Calculated properties

- Ni2ZrGe2 (space group I4/mmm): MACE-MPA-0 (machine-learned potential) K0 153 GPa
- KLiSe (space group Pnma): r2SCAN CBM effective mass 0.29 mₑ
- Ba₃S₆Ti₂ (space group I4/mmm), -0.5% (001) biaxial strain: r2SCAN (remark: doubtful) E_strain 0.509 meV atom⁻¹, average in-plane normal stress (+ tensile, − compressive) -0.690 GPa
- TaAu (space group P4/mmm), on the lattice of TaPt: PBEsol density of states within about 0.2 eV of the Fermi energy 0.692 states/eV per atom, Fermi velocity averaged over the Fermi surface 6.263 10⁵ m/s, Drude plasma energy ħω_p averaged over directions 7.370 eV, ab-plane unscreened plasma frequency 8.142 eV, Drude plasma frequency for light polarized along c 5.511 eV, mean ρ0 × λ over crystal directions 6.780 10⁻¹⁶ Ω m²
- Cl₆La₅Y (space group Cm): rVV10 volume 31.7 Å^3/atom
- In₂Mg₂O₅ (space group R3m): HSE06 volume 12.9 Å^3/atom
- COTi₂ (space group P4/mmm): r2SCAN+SOC computed energy band gap 0.00 eV
- CuNi₂Ru (space group P6̄m2): HSE06 E_f 0.23 eV/atom
- B20 AlPt, +1.6% (111) biaxial strain: PBEsol (remark: without LO-TO splitting) highest optical phonon frequency at Γ 341 cm^-1
- Ba₂CaO₃S₃Zn₃ (space group R3): WC hole effective mass (harmonic mean over directions) 0.461 mₑ
- RhPdZnAl (space group P4mm): r2SCAN ρ_calc 9.213 g/cm3, average nearest-neighbor distance 2.582 Å, lattice constant a 3.021 Å, c lattice constant 5.957 Å, avg. NN distance at the Al site (14 neighbors) 2.766 Å
- MoSi₄Zr₅ (space group P4/m): HSE06 computed energy band gap 0.00 eV